{"compound": "BN", "system": "struck N lattice atom, hexagonal BN structure, bonded to 3 B, 192-atom cell at 0 K, at r2SCAN+rVV10's lattice, kicked about 3° off [-1010], 3° from pointing at a bonded neighbour, on a line that passes 0.1 Å from the B atom 1.4 Å ahead", "method": "r2SCAN molecular dynamics", "remark": "not checked against measurements; from the kinematics of one head-on collision with a free atom", "threshold Xe ion energy for any lasting displacement damage [eV]": 243, "minimum incident electron energy to transfer the threshold displacement energy (any surviving defect) [keV]": 391}
{"compound": "the reaction CH3* → CH2* + H* on Ni/Si-terminated NiSi(111) precovered with 5.2 CH3 per nm²", "system": "1.16 nm² cell", "method": "harmonic transition-state theory on rev-vdW-DF2", "remark": "this method missed its lab check on clean surfaces' barriers", "log₁₀ of the forward rate constant kf (s⁻¹) at 200 °C": 5.5, "log₁₀ of the forward rate constant kf (s⁻¹) at 300 °C": 6.8, "log₁₀ of the forward rate constant kf (s⁻¹) at 400 °C": 7.7}
{"compound": "surface step N₂H₄* + F* → NH₂NH* + HF* on an Rh(111) slab carrying 9.9 preadsorbed F atoms per nm²", "system": "1.01 nm² cell", "method": "RPBE//rev-vdW-DF2", "remark": "it binds differently on the clean surface", "transition-state energy relative to that on the clean surface, both referenced to the gas phase [eV]": -0.26}
{"compound": "amorphous Hf0.5Zr0.5O2 on amorphous SiO2", "system": "O atom (bonded to 1 Si at 1.64 Å, 1 Hf at 2.21 Å and 1 Zr at 2.21 Å; 4.5 Å from the defect's centre; 0.9 Å into the amorphous Hf0.5Zr0.5O2 from the interface) at an O vacancy (charge 0; 3.1 Å into the amorphous SiO2 from the interface) in a stack", "method": "r2SCAN ΔSCF on HSE06 geometries", "remark": "atoms' shifts narrowly missed their lab check; one small model of the interface", "O 1s core-level shift (CLS) referenced to the same atom in the defect-free cell [eV]": -0.02}
{"compound": "OH-terminated amorphous SiO₂ (4.1 OH nm⁻²)", "system": "band of the antisymmetric C-H stretch of CH2 bonded to C and Si (mixed with the C-H stretch of CH2 bonded to two C; one mode per cell) at the reacting site before the step O-H* + O-Si(nPr)Cl2* → (O)2Si(nPr)Cl* + HCl (earlier: Si(nPr)Cl3 binds at O-H and loses Cl as HCl), 1.5 nm² cell", "method": "rev-vdW-DF2", "remark": "such values missed their lab check in r2SCAN+rVV10; one small patch, and a learned potential made the glass", "harmonic normal-mode frequency [1/cm]": 2956}
{"compound": "H/Si(111) (1 ML, on-top sites)", "system": "ordered monolayer of the alkene C13H24 (Si-H* + R-CH=CH2 → Si-CH2CH2R*, R = undec-10-enyl)", "method": "rev-vdW-DF2", "remark": "this kind of calculation missed its lab check", "packing density with the lowest energy per molecule among 3.13, 3.91 and 5.21 [molecules/nm²]": 3.91}
{"compound": "reaction MoH2Cp2* → MoH2(Cp)* + (Cp)* on Mo(110) precovered with 1.7 (Cp) per nm²", "system": "1.75 nm² cell", "method": "optB88-vdW//rev-vdW-DF2", "remark": "the same calculation in rev-vdW-DF2 missed its lab check on clean surfaces' barriers; an adsorbate's ring lies on the surface, and has nearly left its metal", "activation energy from the adsorbed reactant [eV]": 0.27}
{"compound": "a-InGaZnO (In:Ga:Zn = 2:1:1)", "system": "Zn atom (bonded to 4 O; to 5 O without the defect; 3.19 Å from the defect) at interstitial H (charge -1; as H on metal; nearest metals In at 1.8 Å, In at 1.9 Å, Zn at 2.7 Å, Zn at 3.0 Å and In at 3.2 Å)", "method": "LAK on r2SCAN geometries", "remark": "such values missed their lab check; a learned potential made the glass; usually not the lowest form at this charge", "C_Q(⁶⁷Zn) [MHz]": 30.8}
{"compound": "free-standing (011) slab of polar orthorhombic (Pca21) HfO₂ with 8 cation layers", "system": "polar axis c, bare", "method": "r2SCAN on r2SCAN+rVV10 geometries", "remark": "not checked against measurements; it may have no barrier to the lower form; only metastable", "E_vac at the face with positive polarisation charge referenced to E_vac at the face with negative polarisation charge [eV]": -2.06}
{"compound": "Ru", "space_group": "P6₃/mmc", "system": "decohesion at a (0001) layer of cobalt atoms substituting for ruthenium, 15.79 Co per nm² or 1 per primitive cell of the plane, neutral cell, cut between atomic planes 2.13 Å apart", "method": "DFT (r2SCAN)", "remark": "not checked against measurements", "change in rigid work of separation per Co atom relative to the pure crystal [eV]": -0.39, "peak tensile stress in unrelaxed cleavage [GPa]": 32.6, "relative change in peak traction with respect to the pure crystal [%]": -15.6}
{"compound": "amorphous oxide of Ga and Zn in the atomic ratio 5:1", "system": "O atom (bonded to 3 Ga; 2.80 Å from the defect) at an O vacancy holding one H (charge -1; as H on metal; the missing O was bonded to 3 Ga; nearest metals Ga at 1.8 Å, Ga at 1.8 Å, Ga at 2.5 Å, Ga at 3.4 Å and Ga at 3.7 Å)", "method": "LAK on r2SCAN geometries", "remark": "such values missed their lab check; a learned potential made the glass; metals trap two of the electrons", "¹⁷O quadrupole coupling C_Q (eQV_zz/h) [MHz]": 4.49}
{"compound": "wurtzite GaN", "space_group": "P6₃mc", "system": "Fe replacing Ga paired with Mg replacing Ga, charge 0, spin 2, about Cs symmetry, nucleus: Ga with 4 N at 1.94 to 1.97 Å, 3.2 Å from the atom with the most spin, mean of 2 alike", "method": "DD-PBE0 on HSE06 geometries", "remark": "the isotropic part lacks core polarization", "isotropic hyperfine parameter a(⁶⁹Ga) [MHz]": 11.2, "axial hyperfine coupling constant b of ⁶⁹Ga (with A∥ = a + 2b) [MHz]": 1.24}
{"compound": "clean Pd(111)", "system": "ordered monolayer of the thiol C4H10S (R-SH → RS* + ½ H2, R = butyl), 5.09 molecules per nm², 1 per cell", "method": "r2SCAN+rVV10 on rev-vdW-DF2 geometries", "remark": "not checked against measurements; r2SCAN+rVV10's magnetism here may be an artefact", "average reaction energy per adsorbate (uncoated surface and gas as reference, negative = favourable) [eV]": -1.89, "substrate workfunction (WF) before SAM deposition [eV]": 5.34}
{"compound": "interstitial Zn in organosilicate glass (SiCOH) with a CH3/Si ratio of 2/3", "system": "charge 0, mean over cells", "method": "DD-PBE0 on r2SCAN geometries", "remark": "not checked against measurements; the glass is a bond-switching model; a lower path may be missing", "barrier for 10 Å migration out of its deepest site [eV]": 1.06}
{"compound": "a-InGaZnO (In:Ga:Zn = 2:1:3)", "system": "In atom (bonded to 4 O; 3.06 Å from the defect) at interstitial H (charge -1; as H on metal; nearest metals Zn at 1.6 Å, In at 1.9 Å, In at 3.1 Å, In at 3.3 Å and Zn at 3.5 Å)", "method": "DFT (r2SCAN)", "remark": "such values missed their lab check, which had only other elements; a learned potential made the glass; usually not the lowest form at this charge", "C_Q(¹¹⁵In) [MHz]": -129, "asymmetry parameter of the nuclear quadrupole interaction": 0.88}
{"compound": "amorphous oxide of In and Zn in the atomic ratio 2:1", "system": "O atom (neighbours In at 2.10 Å (which has 5 O), In at 2.11 Å (3 O), In at 2.29 Å (6 O); 2.41 Å from the defect) at an O vacancy (charge 0; the missing O was bonded to 4 In; nearest metals In at 1.7 Å, In at 2.4 Å, In at 2.5 Å, In at 2.8 Å and Zn at 3.7 Å), 1 eV broadening, energy scale calibrated to ZnO's measured peak", "method": "r2SCAN with a full core hole", "remark": "such values missed their lab check; a learned potential made the glass; includes a lasting rearrangement of the glass", "O K-edge absorption threshold (taken at a cross-section of 0.25 Mb) [eV]": 530.00, "centre of gravity of the oxygen K-edge X-ray absorption spectrum over 528–548 eV [eV]": 537.86, "position of the 1st of 4 absorption peaks at the O K edge [eV]": 530.5, "energy position of oxygen K-edge XANES peak 2 of 4 [eV]": 532.5, "energy of the 3rd of 4 peaks in the O K-edge XAS spectrum [eV]": 535.6, "O K-edge XANES peak energy (peak 4 of 4) [eV]": 543.3}
{"compound": "β-ZrF₄(100) surface", "system": "reaction Zr(tfac)2* + 2 F* → Zr vacancy + ZrF2(tfac)2(g) (tfac = trifluoroacetylacetonate) at a top Zr atom (originally bonded to 6 F), 1.54 nm² cell", "method": "RPBE//r2SCAN+rVV10", "remark": "not checked against measurements; a state may be metastable; crowded by its periodic images", "energy to desorb the etch product [eV]": -0.48}
{"compound": "the reaction SiH4* + Br* → SiH3* + HBr* on Si-terminated hexagonal MoSi2(10-11)", "method": "harmonic transition-state theory on r2SCAN+rVV10//rev-vdW-DF2", "remark": "the same calculation in rev-vdW-DF2 missed its lab check on barriers; the surface itself rearranges", "log10 of the forward rate constant in s⁻¹ at 200 °C, per site at unit coverages": -7.8, "log10 of the forward rate constant in s⁻¹ at 300 °C, per site at unit coverages": -4.4, "log10 of the forward rate constant in s⁻¹ at 400 °C, per site at unit coverages": -2.0}
{"compound": "Al monomer on bare GaAs(110)", "method": "HSE06//r2SCAN+rVV10", "remark": "the same calculation in r2SCAN+rVV10 missed its lab check on barriers", "hopping diffusion barrier E_hop along the lowest-barrier direction [eV]": 0.217, "ΔE_hop, second easiest direction [eV]": 0.697}
{"compound": "the reaction SiClF2* → SiClF* + F* on Si-terminated ZrSi2(021) (axes c < a < b)", "method": "harmonic transition-state theory on r2SCAN+rVV10//rev-vdW-DF2", "remark": "the same calculation in rev-vdW-DF2 missed its lab check on barriers", "log₁₀ of the forward rate constant kf (s⁻¹) at 200 °C": 0.6, "log₁₀ of the forward rate constant kf (s⁻¹) at 300 °C": 2.6, "log₁₀ of the forward rate constant kf (s⁻¹) at 400 °C": 4.0, "log10 of the site-normalized backward rate constant in s⁻¹ at unit coverages, 300 °C": 1.7}
{"compound": "wurtzite AlN", "space_group": "P6₃mc", "system": "Hf replacing Al paired with Y replacing Al, charge -1, spin 1, about Cs symmetry, nucleus: Hf with 5 N at 2.08 to 2.85 Å, part of the defect and with the most spin", "method": "hybrid DFT (HSE06)", "remark": "hardly checked against measurements for such a metal; the orbital term is left out, and may be large; the isotropic part lacks core polarization", "isotropic hyperfine coupling constant of ¹⁷⁷Hf [MHz]": 63.7, "axial part (A∥ − A_iso)/2 of the ¹⁷⁷Hf hyperfine tensor [MHz]": -7.60}
{"compound": "Mo₃Si", "space_group": "Pm-3n", "system": "Au diffusion by exchange with a vacancy, on Mo's site, paired with a vacancy of Mo", "method": "RPBE on r2SCAN geometries", "remark": "not checked against measurements; an upper bound; activation energies built on it missed their lab check", "diffusion barrier along [010] [eV]": 3.09, "upper limit on the migration energy for diffusion in all three dimensions [eV]": 3.42, "maximum saddle-point energy of the dopant-moving jumps, with the lowest dopant–vacancy pair as zero [eV]": 1.63}
{"compound": "4H-SiC", "system": "Si-on-C antisite paired with vanadium replacing Si, 4H polytype, charge +2, spin 1/2, on the hexagonal site of C and the hexagonal site of Si, about Cs symmetry, nucleus: C with 4 Si at 1.89 to 1.95 Å and 1 V at 2.14 Å, 2.14 Å from the atom with the most spin, mean of 2 alike", "method": "r2SCAN on HSE06 geometries", "Voronoi atomic spin population ρ [electrons]": 0.035}
{"compound": "clean In₀.₅Ga₀.₅As(110)", "system": "recoil ejection of Ga from the surface, kick along the outward normal to the Ga atom, which has 3 Ga-As bonds to the surface and lies 0.84 Å below the highest atom, 1.46 nm² cell at 0 K, one trajectory after a recoil of 6.373 eV", "method": "r2SCAN molecular dynamics", "upward displacement of the Ga atom at 113.87 fs [angstrom]": 3.51, "upward displacement of the Ga atom at 139.46 fs [angstrom]": 4.04, "upward displacement of the Ga atom at 169.72 fs [angstrom]": 4.57, "upward displacement of the Ga atom at 198.54 fs [angstrom]": 5.01}